Q: What does GGA-PBE give for ReWS$_4$ [Pm, No. 6] (uniaxial [100] strain of +3%)?
A: The average DOS within approximately ±0.2 eV of the Fermi level is 0.443 states/eV per atom.

Q: What does r²SCAN give for Ta$_2$Hf$_2$CN$_3$ [P$\bar{6}$m2, No. 187] (constrained to the Ta$_2$Nb$_2$CN$_3$ lattice) (remark: doubtful)?
A: The average DOS within approximately ±0.2 eV of the Fermi level is 0.318 states/eV per atom.

Task: estimate the RPBE result for ScTiN$_2$ [Pmmn, No. 59].
Answer: average DOS within approximately ±0.2 eV of the Fermi level 0.330 states/eV per atom

Task: estimate the LAK result for Sr$_2$HfTaO$_6$ [C2/m, No. 12].
Answer: average DOS within approximately ±0.2 eV of the Fermi level 0.233 states/eV per atom

Task: estimate the AM05 result for ScHfCu$_2$ [P4/mmm, No. 123].
Answer: average DOS within approximately ±0.2 eV of the Fermi level 1.123 states/eV per atom

Task: estimate the GGA-PBEsol result for SrYCo$_4$C$_4$ [F222, No. 22].
Answer: average DOS within approximately ±0.2 eV of the Fermi level 0.687 states/eV per atom

Task: estimate the AM05 result for IrIn [Pm-3m].
Answer: average DOS within approximately ±0.2 eV of the Fermi level 0.583 states/eV per atom and mean carrier speed at the Fermi energy 3.158 10⁵ m/s

Task: estimate the r2SCAN+D3(BJ) result for TiOCl [Pmmn] (-3% biaxial strain in the (001) plane).
Answer: average DOS within approximately ±0.2 eV of the Fermi level 0.519 states/eV per atom and direction-averaged in-plane stress σ$_{ip}$ (positive for tension) -5.348 GPa

Q: What does GGA-PBE give for V$_3$Ga [P6$_3$/mmc, No. 194]?
A: The average DOS within approximately ±0.2 eV of the Fermi level is 1.426 states/eV per atom, the spin polarization around the Fermi energy is -3.08 % and the maximum site-projected spin moment is 0.343 μB.

Q: What does GGA-PBEsol give for CoTi2 [Fm-3m]?
A: The average DOS within approximately ±0.2 eV of the Fermi level is 0.965 states/eV per atom, the mean carrier speed at the Fermi energy is 3.032 10⁵ m/s, the stiffness matrix element C11 is 226.5 GPa, the stiffness matrix element C12 is 97.16 GPa and the stiffness matrix element C44 is -6.20 GPa.

Task: estimate the GGA-PBE result for W4MoN5 [P-6m2] (-2% biaxial strain in the (0001) plane).
Answer: average DOS within approximately ±0.2 eV of the Fermi level 0.488 states/eV per atom, E$_{strained}$ − E$_{unstrained}$ 17.79 meV atom⁻¹ and direction-averaged in-plane stress σ$_{ip}$ (positive for tension) -14.53 GPa

Task: estimate the GGA-PBEsol result for ordered W$_{0.6}$Mo$_{0.4}$ [Fmmm, No. 69] (under biaxial strain of -1.2% in the (100) plane).
Answer: average DOS within approximately ±0.2 eV of the Fermi level 0.503 states/eV per atom, E$_{strained}$ − E$_{unstrained}$ 9.008 meV atom⁻¹ and direction-averaged in-plane stress σ$_{ip}$ (positive for tension) -7.337 GPa